BiScS3, sheet
functional: LDA
ionization energy: 6.73 eV

orthorhombic Ge₂SSe (Amm2, No. 38)
functional: rev-vdW-DF2
lowest optical phonon at the zone centre (negative if imaginary): -123.2 cm⁻¹

CsCl-type ruthenium monosilicide (Pm-3m, No. 221)
functional: revPBE
volume: 12.8 Å³ per atom

4H-tin disulfide
functional: optB88-vdW
computed smallest direct gap: 1.333 eV
experimental value: SnS2 (CdI2 type (C6), P-3m1): smallest direct gap = 2.88 eV (direct transition, optical absorption)

FePtSb (P-62m)
functional: LAK
density of states within about 0.2 eV of the Fermi level: 0.527 states/eV per atom
spin polarisation near the Fermi level: -35.64 %
largest spin moment on one atom: 3.058 μB

In4PAsSb2 (C2)
functional: LDA
lattice constant a: 8.781 Å
lattice constant b: 12.31 Å
lattice constant c: 6.211 Å
density: 5.657 g/cm³
mean distance to the nearest neighbour: 2.616 Å

cubic LuAuSn intermetallic (F-43m, No. 216), 3 GPa
functional: PBEsol
remark: without LO-TO splitting
highest zone-center phonon: 161 cm⁻¹

Pb2SSe, sheet, +1% uniaxial strain in its plane, at right angles to a shortest lattice vector
functional: PET-OMat-S (machine-learned potential)
remark: without LO-TO splitting
highest zone-center phonon: 237 cm⁻¹

orthorhombic In₄AlP₄As (Imm2, No. 44)
functional: LDA
formation energy: -0.28 eV per atom

monoclinic copper indium gallium oxide (Cu₄In₃GaO₈) (P2/m, No. 10)
functional: PBEsol
remark: doubtful
hole mass (harmonic mean over directions): 2.732 m_e

tetragonal rubidium magnesium scandium nitride (RbMgScN₂) (P-4m2, No. 115)
functional: LDA
electron effective mass: 0.40 electron masses

willemite-II silicon nitride, [111] axis strained uniaxially by -2%
functional: PBEsol
energy relative to the unstrained cell: 6.123 meV/atom
uniaxial stress, positive in tension: -10.28 GPa